First-principles data

Calculations on Ti3Ta3C4N2 in P4mm with HSE06 yield a mean atomic volume of 10 Å³/atom.

With HSE06, we obtain for CsNS3 in R3m (remark: doubtful: the cell may not be fully relaxed) a computed direct gap Eg,dir of 0.857 eV and a second-order elastic constant C44 of -1.33 GPa.

Calculations on Pd7V in I4/mmm (+1% uniaxial deformation along [110]) with HISS yield a mean atomic volume of 15 Å³/atom.

With HSE06, we obtain for Hg3BeSeTe3 in Pmm2 a computed bandgap energy of 0.6 eV.

Calculations on AuNi2PtSi2 in P3m1 with r2SCAN yield a ρ_calc of 11.21 g cm⁻³, a mean nearest-neighbour (NN) spacing of 2.320 Å, a unit-cell parameter a of 3.858 Å, a unit-cell edge length c of 6.502 Å and a mean distance d_avg of the 10 nearest atoms from the Au site of 2.744 Å.

With PET-MAD-S 1.6 (machine-learned potential), we obtain for B2 LiPd (under biaxial strain of +3% in the (111) plane) a lowest zone-center optical phonon frequency (negative if imaginary) of 339.2 cm⁻¹.

With r2SCAN+D3(BJ), we obtain for Hf2PtSe3Te3 in Cm (-3% uniaxial deformation along [010]) a unit-cell parameter a of 14.61 Å, a lattice constant b of 3.754 Å, a unit-cell edge length c of 9.124 Å, a ρ_calc of 8.170 g cm⁻³, a mean nearest-neighbour (NN) spacing of 2.642 Å and a smallest first-neighbour distance of tellurium of 2.683 Å.

With B3PW91, we obtain for LaMnSbO6 in P312 (-2% biaxial strain in the (10-10) plane) a magnetic moment of 0.3 μB per atom.

Calculations on MgSe2Zn in P-4m2 (+2.25% shear deformation between [100] and [001]) with GW (G0W0 from HSE06) yield a computed direct gap Eg,dir of 3.521 eV.

With PET-OMat-S (machine-learned potential), we obtain for Ba2IP in P-3m1 a lowest zone-center optical phonon frequency (negative if imaginary) of 40.75 cm⁻¹, an average lattice thermal conductivity at 300 K of 1.101 W/(m K), an in-plane (⊥ c) lattice thermal conductivity at 300 K of 1.328 W/(m K), a lattice thermal conductivity κL along c at 300 K of 0.648 W/(m K) and an average lattice thermal conductivity of the isotopically pure crystal at 300 K of 1.103 W/(m K).

Calculations on delafossite silver aluminium oxide in R-3m (+2.4% biaxial strain parallel to (10-10), zero out-of-plane strain) with PBEsol yield an energy relative to the unstrained structure of 17.15 meV/atom and a mean in-plane stress (negative in compression) of 9.783 GPa.

With PET-OMat-S (machine-learned potential), we obtain for AlAs3In6P4 in R3m an E_f of -0.3 eV atom⁻¹.

Calculations on F6MgZn2 in P-31m (16 GPa) with r2SCAN+D4 yield a one-third of the trace of the high-frequency dielectric tensor of 2.304, a static refractive index n(0) averaged over directions of 1.518 and a linear birefringence (e-ray index minus o-ray index) of -0.040.

Calculations on BaO8SrW2 in I-4 with r2SCAN (remark: without LO-TO splitting) yield an ω_max(Γ) of 939 cm⁻¹.

With rev-vdW-DF2, we obtain for AlPtTa in Imma (remark: doubtful: it includes the strain energy of another functional's geometry) an E_f of -0.7 eV atom⁻¹.

Calculations on Ta3Ti3Ge2Si in P-62m with PBEsol yield an E_f of -0.6 eV atom⁻¹.